DFT results

At the r2SCAN+rVV10 level, the tetragonal Zn₃BeTe₄ (001) surface [I-42m, #121] shows an E_surf of 0.65 J m-2. At the DFT-r2SCAN level, the trigonal Pd₄CuAg (01-13) surface [P-3m1, #164] shows an E_surf of 1.48 J m-2. At the r2SCAN+rVV10 level, the (31-1) surface of Tl(OH)F2·H2O [Cm] shows an E_surf of 0.58 J m-2. According to DFT-r2SCAN, the rhombohedral Zr₉Ta₇N₂₄ (40-41) surface [R3, #146] has an E_surf of 1.35 J m-2. At the r2SCAN+rVV10 level, the (0001) surface of Na2La2Hf5Be11 [R-3m] shows an E_surf of 0.23 J m-2. According to DFT-r2SCAN, the (201) surface of WSi [P213] has an E_surf of 2.57 J m-2. At the DFT-r2SCAN level, the rhombohedral Ag₂Nb₂O₇ (20-25) surface [R3m, #160] (remark: perhaps lowered by a distortion) shows an E_surf of 0.70 J m-2. According to DFT-r2SCAN, the (11-20) surface of SnGeTe2 [R3m] has an E_surf of 0.29 J m-2. At the r2SCAN+rVV10 level, the (10-14) surface of CsScSeS [R3m] shows an E_surf of 0.38 J m-2. According to DFT-r2SCAN, the (221) surface of FeCoB [P4/mbm] has an E_surf of 2.75 J m-2. According to DFT-r2SCAN, the monoclinic Cs₄Na₂Li₂Cu₂Ga₂Se₅S₃ (10-1) surface [C2, #5] has an E_surf of 0.39 J m-2. According to DFT-r2SCAN, the monoclinic Cs₈W₃TeO₁₆ (013) surface [Pm, #6] has an E_surf of 0.23 J m-2. According to DFT-r2SCAN, the tetragonal Li₈Ag₃₂IF₃₉ (110) surface [P4, #75] has an E_surf of 0.46 J m-2. At the DFT-r2SCAN level, the delta-NiIn (111) surface (no spin) shows an E_surf of 1.20 J m-2. According to DFT-r2SCAN, the monoclinic Eu₄ZrN₄ (10-1) surface [C2/c, #15] has an E_surf of 0.66 J m-2. At the DFT-r2SCAN level, the orthorhombic Al₅Ge (001) surface [Cmmm, #65] shows an E_surf of 0.88 J m-2. According to DFT-r2SCAN, the (110) surface of Zr3WN6 [Ia-3] has an E_surf of 1.46 J m-2. At the DFT-PBEsol level, the tetragonal ZrTaIr₂SnSb (113) surface [P-4m2, #115] shows an E_surf of 2.14 J m-2. At the DFT-r2SCAN level, the rhombohedral CaGeO₃ (0001) surface [R-3, #148] shows an E_surf of 0.92 J m-2. At the DFT-r2SCAN level, the tetragonal La₄O₅Te (001) surface [I-4m2, #119] shows an E_surf of 0.70 J m-2. According to DFT-r2SCAN, the orthorhombic TaPd₂ (001) surface [Cmcm, #63] has an E_surf of 1.95 J m-2. According to DFT-r2SCAN, the (201) surface of ScAlGeO5 [Pbam] has an E_surf of 1.36 J m-2. According to DFT-r2SCAN, the cubic PdPtIn₂ (331) surface [Fm-3m, #225] has an E_surf of 0.92 J m-2. At the r2SCAN+rVV10 level, the (213) surface of LiRh5In6 [Pmmn] shows an E_surf of 1.39 J m-2. According to DFT-r2SCAN, the triclinic Ba₄TiN₄ (110) surface [P-1, #2] has an E_surf of 0.58 J m-2. At the DFT-r2SCAN level, the orthorhombic Ag₂HgSiO₄ (100) surface [Fmm2, #42] shows an E_surf of 0.48 J m-2. According to DFT-r2SCAN, the double perovskite LiLa₂NbO₆ (112) surface (remark: perhaps lowered by a distortion) has an E_surf of 0.98 J m-2. At the DFT-r2SCAN level, the tetragonal ScVCo₂Bi₂ (103) surface [I-42d, #122] (no spin) shows an E_surf of 1.50 J m-2. According to DFT-r2SCAN, the (110) surface of BaZn(CN2)2 [I-42d] has an E_surf of 0.72 J m-2. According to DFT-r2SCAN, the monoclinic Cu₂CdGeO₄ (001) surface [C2/c, #15] has an E_surf of 0.64 J m-2. At the DFT-r2SCAN level, the hexagonal ScAlHf₂N₂ (20-21) surface [P6₃/mmc, #194] shows an E_surf of 1.76 J m-2. At the DFT-r2SCAN level, the (0001) surface of Ti4PbC3 [P63/mmc] shows an E_surf of 1.30 J m-2.